DFT results

compound, space group, case, method, remark, calculated band gap [eV]
BaLiPt intermetallic, P4/nmm, -, DFT-HSE06, -, 0.00
Ag₂Sb₂SeS₅, Cm, -, DFT-r2SCAN, -, 0.00
Rb₄F₃Br, Pmmm, -, DFT-HSE06, -, 5.74
Pb4Sn3Se2Te5, R3m, -, DFT (LDA), doubtful: the cell may not be fully relaxed, 0.32
RbB₃S₅, P1, on the lattice of KB3S5, r²SCAN50, -, 6.23
ReWCr₁₀ intermetallic, P-1, -, DFT-r2SCAN, -, 0.00
C₄Br₄S₃, P-1, on the lattice of C4Cl4S3, r²SCAN+D3(BJ), -, 1.41
CuAs₂O₆, P-1, -, LC-ωPBE, -, 9.51